unsupported 8-cation-layer (011) slab cleaved from ferroelectric o-ZrO₂ (Pca21), polar axis [001], (1×2) surface cell of 76 Å² with 1 × (OH⁻ adsorbed on the P+ surface, H⁺ on the P− surface)
functional: r2SCAN on r2SCAN+rVV10 geometries
remark: not checked against measurements; includes the effect of the field from its faces' net charge; rough, as the bare film leaves this phase
E(products) − E(reactants) per pair of charges put on the faces when the bare slab takes up H₂O: 0.427 eV

a free-standing (001) film of 8 cation layers cut from polar orthorhombic (Pca21) Hf0.5Zr0.5O2, polar axis c, Hf and Zr in alternate planes, with 1 × (F⁻ added on the positive face and O replaced by F on the negative face) per 26 Å² cell
functional: HSE06 on r2SCAN+rVV10 geometries
remark: not checked against measurements; rough, as the bare film leaves this phase
energy of reaction of HF with the clean slab to give surface charges and H₂O, per charge pair (negative if downhill): -1.511 eV

a free-standing (001) film of 8 cation layers cut from polar orthorhombic (Pca21) HfO2, polar axis c, with 1 × (OH⁻ added on the positive face and H⁺ added on the negative face) per 26 Å² cell
functional: PBEsol on r2SCAN+rVV10 geometries
remark: not checked against measurements; rough, as the bare film leaves this phase
E(products) − E(reactants) per pair of charges put on the faces when the bare slab takes up H₂O: -0.545 eV

4-cation-layer free-standing (0001) slab of hexagonal wurtzite ZnO (P63mc), (2×2) cell, F⁻(ads) on the + face, H⁺(ads) on the − face, 2 of each per 36 Å²
functional: r2SCAN on r2SCAN+rVV10 geometries
remark: not checked against measurements; rough, as the bare film leaves this phase
E(products) − E(reactants) per pair of charges put on the faces when the bare slab takes up HF: -2.134 eV